- BaSrF2Cl2(110) slab (space group Imma), 8.6 Å film: PBE+D4 (remark: doubtful: it includes the strain energy of another functional's geometry) surface energy 0.5 J/m2
- pyrite-type germanium dioxide, neutral O self-interstitial (O_i), 24-atom cell: hybrid DFT (HSE06) calculated widest gap near the Fermi level 2.567 eV, calculated gap between filled and empty levels 2.567 eV; vs experiment: undoped GeO2 (amorphous): optical gap 5.63 eV